crystal  system  theory  remark  result
SiCH₃/Si-covered δ-Ni₂Si(100) (b < a < c, Ni-terminated, 13.4 Si/nm²)  1.05 nm² cell  optB88-vdW//rev-vdW-DF2  the same calculation in rev-vdW-DF2 missed its lab check on clean surfaces  reaction energy to form it from the gases CH₄, SiH₄ and H₂ -0.23 eV; coverage-induced change in adsorption energy from the clean surface (positive if weaker) 0.40 eV
adsorbed CH₂ on Ir(211) with preadsorbed CH₃ at 8.2 per nm²  1.09 nm² cell  RPBE//rev-vdW-DF2  the same calculation in rev-vdW-DF2 missed its lab check on clean surfaces; the layer rearranges into a higher form than its reference, and a lower one may exist  formation energy with CH₄(g) and H₂(g) as reference states 2.18 eV; coverage-induced change in adsorption energy from the clean surface (positive if weaker) 1.74 eV
O_i near the a-HfO₂/a-Al₂O₃ interface  0.9 Å into the amorphous Al2O3 from interface 2, bonded to 2 O at charge +2, bonded to 2 Al + 2 Hf at charge -2, Fermi level at the VBM of amorphous HfO2, against O2 molecules  r2SCAN meta-GGA  one site in one model; the defect moves or rebonds away from this site; not converged with the cell's size; not checked against measurements  E^f (q = 0) 1.00 eV; E^f (q = -2) 2.67 eV
atomic H adsorbed on Ru(10-15) precovered with 11.8 B per nm²  1.35 nm² cell  optB88-vdW//rev-vdW-DF2  the same calculation in rev-vdW-DF2 missed its lab check on clean surfaces  formation energy E_f with respect to gaseous H₂ -0.54 eV; coverage-induced change in adsorption energy from the clean surface (positive if weaker) 0.07 eV
Hf(HCl)(NH)Cl₃ adsorbed on the Hf/N-terminated HfN(100) surface  -  r²SCAN+rVV10//rev-vdW-DF2  the same calculation in rev-vdW-DF2 missed its lab check; some starts fell apart, so it may be short-lived  E_form using solid Hf and HCl, NH₃ and H₂ gases as references -10.45 eV
Al(CH₃)₂ on Al/Rh-terminated RhAl(110) with 11.9 preadsorbed F atoms/nm²  1.01 nm² cell  rev-vdW-DF2  this method missed its lab check on clean surfaces; the surface itself rearranges; the layer rearranges into a lower form than its reference; an adsorbed state may be short-lived; the layer has a lower arrangement that the search missed; may include a further rebuilding of the surface  formation energy referenced to solid Al and gas-phase CH₄ and H₂ -1.44 eV
Al(N(CH3)2)(dmap) adsorbed on Al/Cu-terminated θ-CuAl2(101)  dmap: 1-dimethylamino-2-propoxide  rev-vdW-DF2  this method missed its lab check  E_form (ref. Al(s), CH₄(g), H₂O(g), NH₃(g), H₂(g)) 2.80 eV
Rh(cod)Cp adsorbed on Rh(211) precovered with 7.9 O per nm²  1.78 nm² cell, cod: 1,5-cyclooctadiene  r²SCAN+rVV10//rev-vdW-DF2  the same calculation in rev-vdW-DF2 missed its lab check on clean surfaces; the slab's lower magnetic state isn't used  formation energy (against Rh(cod)Cp(g)) -1.75 eV; coverage-induced change in adsorption energy from the clean surface (positive if weaker) 2.01 eV
interstitial Cl in amorphous In-Ga-Zn oxide (In:Ga:Zn = 2:1:1)  at a site where it rests at charge -1 as a chloride ion, with Cl bonded to Ga at 2.49 Å, In at 2.68 Å, In at 2.74 Å, In at 2.93 Å, Fermi level at the conduction band minimum, against ½Cl2  HSE06 (relaxed in HSE06)  a learned potential made the glass; not checked against measurements; one site in one model; includes a lasting rearrangement of the glass  defect formation energy E^f[X^q] for q = -1 -0.31 eV
V_Si near the HfO₂/Si(001) interface  0.3 Å into the Si from interface 2, the lower (001) face of Si against HfO2, at a site bonded to 2 O + 2 Si, Fermi level at the VBM of Si, against Si  HISS  one site in one model; not converged with the cell's size; not checked against measurements  E^f (q = -3) 7.02 eV
C on Si's site near the interface of SiO2 on the polar faces of 4H-SiC (model 3)  5.8 Å into the 4H-SiC from interface 1, the Si face, (0001), of 4H-SiC against SiO2, at a site bonded to 4 C, Fermi level at the VBM of 4H-SiC, against graphite and Si  r2SCAN meta-GGA  one site in one model; not checked against measurements  E^f (q = 0) 3.67 eV
SiH₃SiH₂SiH₂ on Si-terminated tetragonal MoSi₂(112) with 4.0 N(CH₃)₂ nm⁻² preadsorbed  1.24 nm² cell  RPBE//rev-vdW-DF2  the same calculation in rev-vdW-DF2 missed its lab check on clean surfaces  formation energy with SiH₄(g) and H₂(g) as reference states 0.87 eV; coverage-induced change in adsorption energy from the clean surface (positive if weaker) 1.06 eV
atomic C adsorbed on Si-terminated tetragonal WSi2(112) precovered with 4.8 F per nm²  1.24 nm² cell  rev-vdW-DF2  this method missed its lab check on clean surfaces; the surface itself rearranges  formation energy with CH₄(g) and H₂(g) as reference states 2.28 eV; coverage-induced change in adsorption energy from the clean surface (positive if weaker) 0.14 eV
HCO(ad) on a Mo(110) slab preloaded with 2.3 C5H4Et groups per nm²  1.75 nm² cell  r²SCAN+rVV10//rev-vdW-DF2  the same calculation in rev-vdW-DF2 missed its lab check on clean surfaces  reaction energy to form it from the gases CH₄, H₂O and H₂ 0.45 eV
atomic Ti adsorbed on Al-terminated γ-TiAl(110) precovered with 17.5 Al per nm²  1.37 nm² cell  r²SCAN+rVV10//rev-vdW-DF2  the same calculation in rev-vdW-DF2 missed its lab check on clean surfaces; the slab's lower magnetic state isn't used  ΔE_f (reference: Ti(s)) 0.82 eV
SiH₂CH₃ on CH₃-covered, Si-terminated Mo₃Si(110) (CH₃ coverage 7.4 nm⁻²)  1.35 nm² cell  RPBE//rev-vdW-DF2  the same calculation in rev-vdW-DF2 missed its lab check on clean surfaces; the layer has a lower arrangement that the search missed  reaction energy to form it from the gases CH₄, SiH₄ and H₂ 0.94 eV; coverage-induced change in adsorption energy from the clean surface (positive if weaker) 1.34 eV
Al(CH₃)₂ on Al/Ir-terminated IrAl(110) with 7.8 preadsorbed Cl atoms/nm²  1.02 nm² cell  rev-vdW-DF2  this method missed its lab check on clean surfaces  formation energy referenced to solid Al and gas-phase CH₄ and H₂ -0.17 eV
Al(acac)(CH3) adsorbed on Al/Cu-terminated η2-CuAl(001) (axes b < c < a)  acac: acetylacetonate  r²SCAN+rVV10//rev-vdW-DF2  the same calculation in rev-vdW-DF2 missed its lab check  E_form using solid Al and CH₄, H₂O and H₂ gases as references 2.50 eV
nitrogen substituting for oxygen in amorphous gallium zinc oxide with Ga:Zn = 1:2  at an O site originally bonded to Ga at 1.77 Å, Zn at 1.90 Å, Zn at 1.96 Å, Fermi level at the conduction band minimum, against ½N2 and ½O2  HSE06 hybrid DFT  a learned potential made the glass; not checked against measurements, and a related check on crystals missed; a single hole may be bound too weakly; one site in one model  defect formation energy E^f[X^q] for q = 0 4.59 eV
near-interfacial nitrogen vacancy in the Al₂O₃/Al₀.₂₅Ga₀.₇₅N(0001) system  6.1 Å into the Al0.25Ga0.75N from interface 2, the N face, (000-1), of Al0.25Ga0.75N against Al2O3, at a site bonded to 4 Ga, Fermi level at the VBM of Al0.25Ga0.75N, against N2 molecules  HSE06 hybrid DFT  one site in one model; not converged with the cell's size; not checked against measurements  E^f (q = +3) -1.24 eV